[HSE12] MgCd2SeTe2 in P3m1, Sb substituting for Te (site 4 of 4), 1 in 12 (remark: doubtful: the run may have ended in a false, metastable or unconverged electronic or spin state): calculated widest gap near the Fermi level = 1.159 eV, net spin moment of the cell = 0.000 μB, largest spin moment on one atom = 0.000 μB
[HSE] Ba₄BiLi₄Sb₃ in I4mm, no. 107: energy of formation = -1.08 eV per atom
[PBEsol+DMFT] FeRh2In in Fm-3m, Ag substituting for Rh, 1 in 16: largest lasting moment of a d shell in the paramagnet = 3.021 μB, largest instantaneous moment of a d shell = 3.135 μB
[GGA-PBEsol] Au₄Fe in I4/mmm, no. 139: lowest optical phonon at the zone centre (negative if imaginary) = 48.23 cm⁻¹